{"formula": "bismuth phosphide", "sg": "No. 216", "xc": "LDA (VWN)", "average DOS within approximately ±0.2 eV of the Fermi level [states/eV per atom]": 0.461}
{"formula": "gallium selenide", "case": "two-dimensional structure, +1% uniaxial strain along the shortest lattice vector", "xc": "r2SCAN meta-GGA", "remark": "without LO-TO splitting", "maximum zone-center phonon frequency (no LO-TO splitting) [cm⁻¹]": 307}
{"formula": "HfO6Pb2Sn", "sg": "No. 160", "xc": "GGA-PBEsol", "remark": "doubtful", "d_min(Pb–any atom) [angstrom]": 2.469}
{"formula": "AgCr2ReO8", "sg": "I-4", "xc": "r2SCAN meta-GGA", "maximum spin magnetic moment on a single atom [μB]": 3.660}
{"formula": "BaCr7O12", "sg": "No. 204", "xc": "r2SCAN meta-GGA", "magnetic moment per atom [μB per atom]": 1.00}
{"formula": "spinel CdCr2S4", "sg": "Fd-3m", "case": "on the lattice of MnCr2S4", "xc": "HSEsol", "magnetic moment per atom [μB per atom]": 0.86, "lab value": "unstrained CdCr2S4 (spinel, Fd-3m): saturation moment per atom = 0.843 μB"}
{"formula": "Ga5InN6", "sg": "No. 8", "xc": "HSE06@PBE", "calculated bandgap energy [eV]": 2.39}
{"formula": "PtS2Se2Zr", "case": "two-dimensional structure, +3% uniaxial strain along the shortest lattice vector", "xc": "WC", "remark": "doubtful", "IP [eV]": 5.92}
{"formula": "AlBP2", "sg": "No. 115", "xc": "GGA-PBE", "remark": "doubtful", "low-frequency dielectric constant": 11.0}
{"formula": "Ba2CaO9Ti3", "sg": "No. 65", "xc": "AM05", "remark": "doubtful: it includes the strain energy of another functional's geometry", "formation energy per atom [eV/atom]": -3.32}
{"formula": "Al3As3Ga2P2", "sg": "No. 8", "xc": "GGA-PBE", "formation energy per atom [eV/atom]": -0.47}
{"formula": "Cd3S4Sn", "sg": "No. 6", "case": "at the lattice parameters of SnGe3S4", "xc": "DFT-LDA", "average DOS within approximately ±0.2 eV of the Fermi level [states/eV per atom]": 0.104}
{"formula": "Mo3Nb", "sg": "No. 221", "xc": "GGA-PBEsol", "remark": "doubtful: the cell is unstable against strain in DFT", "single-crystal elastic constant C11 [GPa]": -25.40, "single-crystal elastic constant C12 [GPa]": 360.3, "single-crystal elastic constant C44 [GPa]": -145.7}
{"formula": "HZO", "sg": "No. 7", "case": "(001) in-plane biaxial strain of -2.4%", "xc": "DFT-LDA", "calculated lowest direct bandgap [eV]": 4.046}
{"formula": "Co4Fe9Mn3", "sg": "No. 47", "xc": "SevenNet-l3i5 (machine-learned potential)", "remark": "without LO-TO splitting", "maximum zone-center phonon frequency (no LO-TO splitting) [cm⁻¹]": 309}
{"formula": "In2N4ScY", "sg": "No. 156", "case": "ε_biax = +3% in the (11-20) plane, all other strains zero", "xc": "r2SCAN meta-GGA", "⟨d_NN⟩ [angstrom]": 2.189, "minimum distance from In to its nearest neighbors [angstrom]": 2.223, "maximum first-shell bond length around indium [angstrom]": 2.253}